{"compound": "PtO₂", "space_group": "#186", "system": "freestanding sheet, 2 layers", "method": "vdW-DF-cx", "calculated minimum vertical band gap [eV]": 2.008}
{"compound": "ordered CrCl₁.₅Br₁.₅", "space_group": "#146", "system": "freestanding sheet, 1 layer", "method": "MS2", "calculated band gap [eV]": 2.7}
{"compound": "ordered Ga₀.₅Al₀.₅As₀.₅Sb₀.₅", "space_group": "#156", "system": "neutral Al vacancy (V_Al), under -2% of biaxial strain in the (0001) plane (on the ordered crystal's own axes), 36-atom cell", "method": "LDA", "average outward breathing displacement of the defect's nearest neighbours [Å]": -0.328, "largest host-atom relaxation distance [Å]": 0.456}
{"compound": "Zn₅CdO₆", "space_group": "#156", "system": "Ag on the Zn site (Ag_Zn) (site 2 of 5), 1 in 20", "method": "r²SCAN", "remark": "doubtful: the moment doesn't fit the electron count, so bands are partly filled on this k-mesh", "total magnetic moment per cell [μ_B]": 0.826, "largest atomic spin magnetic moment [μ_B]": 0.234}
{"compound": "CrHf₂N₃", "space_group": "#164", "system": "(101̄0) slab, 5.5 Å film", "method": "GGA-PBE", "total magnetic moment per atom [μB per atom]": 0.1}
{"compound": "Si₂CN₄", "space_group": "#41", "system": "(100) slab, 13.8 Å film", "method": "LDA", "remark": "doubtful: it includes the strain energy of another functional's geometry", "surface formation energy [J/m^2]": 1.5}
{"compound": "Al4Ga2As3I3", "space_group": "Cm", "method": "rVV10", "ρ [g/cc]": 4.021, "mean NN distance [Å]": 2.559, "lattice parameter a [Å]": 16.23, "unit cell dimension b [Å]": 4.058, "lattice constant c [Å]": 11.17, "conventional-cell β [deg]": 106.8}
{"compound": "D022 ZrAl3", "space_group": "I4/mmm", "system": "Cd substituting for Al (site 2 of 2), 1 in 27", "method": "GGA-PBEsol", "N(E) within ~0.4 eV of EF [states/eV per atom]": 0.397}
{"compound": "rock-salt HfN", "system": "(001) slab, 18.2 Å film", "measured": "HfN (Fm-3m): work function = 3.7 eV", "method": "GGA-PBE", "work function [eV]": 2.3}
{"compound": "epsilon-SnCu₃", "space_group": "#59", "system": "(100) slab, 6.4 Å film", "method": "GGA-PBEsol", "work function [eV]": 4.7}
{"compound": "C₄Si", "space_group": "#166", "system": "(101̄1) slab, 4.8 Å film", "method": "GGA-PBEsol", "mean NN distance [Å]": 1.519, "slab thickness d between the centres of the outermost atoms [Å]": 5.125, "shortest interatomic distance [Å]": 1.344}
{"compound": "AlAuAsBr", "space_group": "#9", "system": "(010) slab, 22.8 Å film", "method": "GGA-PBEsol", "electron affinity χ [eV]": 3.6}
{"compound": "ordered In₀.₅Ga₀.₅P", "space_group": "#156", "measured": "In0.5Ga0.5P (alloy, F-43m): band gap = 1.92 eV (298 K, totally disordered alloy, near 1:1 Ga:In)", "method": "GGA-PBE", "calculated largest eigenvalue gap in the neighborhood of the Fermi level [eV]": 0.492, "calculated gap between the highest occupied and lowest unoccupied levels [eV]": 0.492}
{"compound": "δ-MoN", "space_group": "#186", "system": "C on the N site (C_N) (site 2 of 2), 1 in 16", "method": "GGA-PBEsol", "N(E) within ~0.4 eV of EF [states/eV per atom]": 0.429}
{"compound": "TiO2", "space_group": "C2221", "system": "F substituting for O (site 3 of 3), 1 in 24", "method": "GGA-PBE", "remark": "doubtful", "total magnetic moment per cell [μ_B]": 0.499, "largest atomic spin magnetic moment [μ_B]": 0.089}
{"compound": "Pb₂Si₂GeC₃", "space_group": "#42", "method": "GGA-PBEsol", "mean bond length at the C site for 4-fold coordination [Å]": 2.160}